Calculated properties

crystal, symmetry, case, functional, remark, result
HfZrO₄, "Pc, No. 7", "complex of a substitutional Mg impurity at the Hf site and H at an interstitial site, polar orthorhombic phase, Hf and Zr in alternate (001) planes, charge 0, spin 1/2, about C1 symmetry, nucleus: O with 1 Mg at 2.10 Å, 1 Hf at 2.27 Å and 1 Zr at 2.27 Å, with the most spin", r²SCAN on HSE06 geometries, this charge is never the stable one, quadrupole coupling eQVzz/h of ¹⁷O -13.0 MHz; net spin on the atom (in its Voronoi cell) 0.770 electrons
beta-Ga₂O₃, -, "complex of a substitutional Sn impurity at the Ga site and an O self-interstitial, charge 0, spin 1/2, on the Ga site with 6 O at a mean 2.00 Å, about C1 symmetry, nucleus: O with 2 Ga at 1.86 to 1.91 Å, 1 Sn at 2.05 Å and 1 O at 2.11 Å, 2.11 Å from the atom with the most spin", r²SCAN on HSE06 geometries, this charge is never the stable one, quadrupole coupling eQVzz/h of ¹⁷O 1.98 MHz; net spin on the atom (in its Voronoi cell) 0.218 electrons
baddeleyite (ZrO₂), -, "complex of a substitutional C impurity at the O site and a substitutional Sr impurity at the Zr site, charge -1, spin 1/2, on the O site with 3 Zr at a mean 2.09 Å, about C1 symmetry, nucleus: O with 3 Zr at 2.04 to 2.16 Å, 2.73 Å from the atom with the most spin", DD-PBE0 on HSE06 geometries, "the sign means little, as η is near 1", quadrupole coupling eQVzz/h of ¹⁷O 0.50 MHz
rutile TiO2, P42/mnm, "Pt on Ti's site, charge +2, spin 1, about C1 symmetry, nucleus: O with 3 Ti at 1.92 to 1.99 Å, 2.77 Å from the atom with the most spin, mean of 2 alike", DD-PBE0 on HSE06 geometries, "the sign means little, as η is near 1", quadrupole coupling eQVzz/h of ¹⁷O 1.23 MHz
α-quartz SiO₂, "P3₂21, No. 154", "substitutional Cd impurity at the Si site, charge +2, spin 2, about C2 symmetry, nucleus: O with 2 Si at 1.59 to 1.63 Å, 2.49 Å from the atom with the most spin, mean of 2 alike", r²SCAN on HSE06 geometries, "a lower, rearranged state exists; the ground state is unsure", quadrupole coupling eQVzz/h of ¹⁷O -4.06 MHz; net spin on the atom (in its Voronoi cell) 0.088 electrons
monoclinic HfO₂, "P2₁/c, No. 14", "complex of a substitutional Al impurity at the Hf site and a substitutional Y impurity at the Hf site, charge -1, spin 1/2, about C1 symmetry, nucleus: O with 1 Al at 1.88 Å, 1 Hf at 2.14 Å and 1 Y at 2.53 Å, with the most spin", r²SCAN on HSE06 geometries, this charge is never the stable one, quadrupole coupling eQVzz/h of ¹⁷O -8.37 MHz; net spin on the atom (in its Voronoi cell) 0.510 electrons
α-Al2O3, R-3c, "Hf on Al's site next to Si on Al's site, charge -1, spin 1/2, about C3 symmetry, nucleus: O with 4 Al at 1.83 to 1.99 Å, 4.14 Å from the atom with the most spin, mean of 3 alike", r²SCAN on HSE06 geometries, this charge is never the stable one, quadrupole coupling eQVzz/h of ¹⁷O 2.03 MHz; net spin on the atom (in its Voronoi cell) 0.003 electrons
alpha-quartz GeO2, P3121, "Y on Ge's site next to Y on Ge's site, charge -1, spin 1/2, about C1 symmetry, nucleus: O with 2 Ge at 1.77 to 1.93 Å and 1 Y at 2.37 Å, part of the defect, 2.42 Å from the atom with the most spin", r²SCAN on HSE06 geometries, "this charge is never the stable one; the sign means little, as η is near 1", quadrupole coupling eQVzz/h of ¹⁷O -5.59 MHz
zircon-type HfSiO₄, -, "substitutional Bi impurity at the Hf site, charge 0, spin 1/2, about D2d symmetry, nucleus: O with 1 Si at 1.63 Å, 1 Hf at 2.20 Å and 1 Bi at 2.21 Å, 2.21 Å from the atom with the most spin, mean of 4 alike", r²SCAN on HSE06 geometries, -, quadrupole coupling eQVzz/h of ¹⁷O 3.81 MHz; net spin on the atom (in its Voronoi cell) 0.097 electrons
wurtzite ZnO, P63mc, "Pt on Zn's site, charge -1, spin 1/2, about Cs symmetry, nucleus: O with 3 Zn at 1.90 to 2.01 Å and 1 Pt at 2.04 Å, 2.04 Å from the atom with the most spin, mean of 2 alike", r²SCAN on HSE06 geometries, -, quadrupole coupling eQVzz/h of ¹⁷O -2.79 MHz; net spin on the atom (in its Voronoi cell) 0.037 electrons
periclase (MgO), -, "complex of a substitutional Na impurity at the Mg site and a substitutional Ti impurity at the Mg site, charge -1, spin 1, about C2v symmetry, nucleus: O with 5 Mg at 2.07 to 2.13 Å and 1 Ti at 2.17 Å, 2.17 Å from the atom with the most spin, mean of 2 alike", DD-PBE0 on HSE06 geometries, "the sign means little, as η is near 1", quadrupole coupling eQVzz/h of ¹⁷O -0.38 MHz
cubic Y₂O₃, -, "complex of a substitutional Zr impurity at the Y site and an Y vacancy, charge -1, spin 1/2, on the Y site with 6 O at a mean 2.28 Å and the Y site with 6 O at a mean 2.28 Å, about C1 symmetry, nucleus: O with 4 Y at 2.26 to 2.32 Å, 2.79 Å from the atom with the most spin", r²SCAN on HSE06 geometries, this charge is never the stable one, quadrupole coupling eQVzz/h of ¹⁷O -1.54 MHz; net spin on the atom (in its Voronoi cell) 0.059 electrons